Calculated properties

Sr2Rh4Ga3Sn (space group P-4m2) by r²SCAN → shear modulus μ 31.4 GPa, E 85.4 GPa, Poisson's ratio σ 0.36, density ρ 7.68 g/cm³, K 102 GPa, universal anisotropic index 0.22
Pu₃Co (space group Cmcm, no. 63) by r²SCAN → shear modulus μ 22.2 GPa, E 57.4 GPa, Poisson's ratio σ 0.29, density ρ 14 g/cm³, K 45.4 GPa, universal anisotropic index 0.24; vs lab value: density 14.76 g/cm³ (orthorhombic, X-ray density)
LaMg₂In (space group F4̄3m, no. 216) by r²SCAN → shear modulus μ 19.6 GPa, E 51.4 GPa, Poisson's ratio σ 0.31, density ρ 4.79 g/cm³, K 45.1 GPa, universal anisotropic index 0.32
Ba₂SrZn₂Ge₂ (space group R3̄m, no. 166) by r2SCAN+rVV10 → shear modulus μ 12.5 GPa, E 32.9 GPa, Poisson's ratio σ 0.32, density ρ 4.80 g/cm³, K 29.4 GPa, universal anisotropic index 18
CaNi₄P₂ (space group P4₂/mnm, no. 136) by r²SCAN → shear modulus μ 81.6 GPa, E 210 GPa, Poisson's ratio σ 0.29, density ρ 6.28 g/cm³, K 163 GPa, universal anisotropic index 0.31
TlSbF₄ (space group P2₁/c, no. 14) by r²SCAN → shear modulus μ 6.3 GPa, E 17.1 GPa, Poisson's ratio σ 0.35, density ρ 6.26 g/cm³, K 17.7 GPa, universal anisotropic index 0.92
C6H8CdClO3P (space group C2/c) by r2SCAN+rVV10 → shear modulus μ 9.6 GPa, E 25.5 GPa, Poisson's ratio σ 0.33, density ρ 2.39 g/cm³, K 24.6 GPa, universal anisotropic index 1.4
La₆Si₂AsTe₃ (space group C2/m, no. 12) by r2SCAN+rVV10 → shear modulus μ 35.5 GPa, E 89.2 GPa, Poisson's ratio σ 0.26, density ρ 5.81 g/cm³, K 61.0 GPa, universal anisotropic index 1.3